Simulation summary

Task: estimate the r2SCAN result for the Mg_Si-Mg_Si complex in 4H-SiC (h and k Si sites, moment 5 μB for q = +1 and 4 μB for q = 0, metastable structure for q = 0) (remark: the spin is unsure; one charge would lose its carrier to a band; such values missed their lab check).
Answer: emission width at 0 K (electron capture at charge +1) 0.27 eV

Task: estimate the HISS result for the point defect Mn_Al in AlN (net spin moment: 3 μB for charge +1, 4 μB for charge 0) (remark: such values missed their lab check).
Answer: emission width at 0 K (electron capture at charge +1) 0.67 eV

Task: estimate the DD-r²SCAN result for the As_Ga-V_Ga complex in GaAs (net spin moment: 0 μB for charge -1, 1 μB for charge -2) (remark: such values missed their lab check).
Answer: emission width at 0 K (hole capture at charge -2) 0.13 eV

Q: What does DD-r²SCAN give for the Au_Si-O_i complex in Si (net spin moment: 0 μB for charge +1, 1 μB for charge 0) (remark: such values missed their lab check)?
A: The emission width at 0 K (electron capture at charge +1) is 0.10 eV and the emission width at 0 K (hole capture at charge 0) is 0.09 eV.